DFT results

1. In2Ga2Te2SeS (Cm): r²SCAN+D4 (remark: doubtful: it includes the strain energy of another functional's geometry) energy relative to the composition-weighted average of In4Te2SeS and Ga4Te2SeS in their Cm forms 10.21 meV/atom